Simulation summary

Mo (Im-3m), in shear on (112) along [11-1], other stresses relaxed | r2SCAN meta-GGA (remark: past the first instability in r2SCAN) | d(Mo–Mo) (most elongated Mo–Mo bond, shear strain γ = 28%) 3.173 Å | d(Mo–Mo) (most elongated Mo–Mo bond, shear strain γ = 31.5%) 3.232 Å | d(Mo–Mo) (most elongated Mo–Mo bond, shear strain γ = 35%) 3.293 Å | d(Mo–Mo) (most elongated Mo–Mo bond, shear strain γ = 38.5%) 3.358 Å | d(Mo–Mo) (most elongated Mo–Mo bond, shear strain γ = 42%) 3.453 Å